Calculated properties

TiInAgCu2Se4 (P-42m) | r²SCAN (remark: doubtful: the cell and its end members may not have kept one structure) | ΔH_mix relative to Ag3InTiSe4 (P-43m) and Cu3InTiSe4 (P-43m): -24.56 meV/atom